zinc-blende GaAs (space group F-43m), interstitial Al, charge +1, no free-carrier scattering, 1e20 defects/cm³
functional: PBEsol (partly with r2SCAN force constants) + T-matrix and Boltzmann transport
remark: the same calculation in r2SCAN missed its lab check on dopants that give free carriers; the defect's scattering is probably a little low
reduction in lattice thermal conductivity at 300 K: 42 %
increase in inverse thermal conductivity at 300 K: 20 m K/kW

BAs (space group F-43m), shifted antiphase boundary on (110)
functional: LDA on r2SCAN geometries
remark: not checked against measurements
fault energy per unit area: 1569 mJ/m²

tetragonal (P42/nmc) HfO2 with Al on 6.25% of the cation sites and P on 6.25% of the cation sites, stress-free, one quasi-random Hf28Al2P2O64 cell
functional: r2SCAN
remark: not checked against measurements; the tetragonal cell is distorted, and is tetragonal only on average
calculated E<sub>gap</sub> (counting any defect levels): 4.96 eV

gas-phase reaction BCl2I → BClI + Cl
functional: a collision-limit estimate on r2SCAN-D4//PBE0-D3(BJ)
remark: not checked against measurements
log10 of an upper bound on the high-pressure rate constant in s⁻¹ at 200 °C: -35.0
log10 of an upper bound on the high-pressure rate constant in s⁻¹ at 300 °C: -25.9
log10 of an upper bound on the high-pressure rate constant in s⁻¹ at 400 °C: -19.5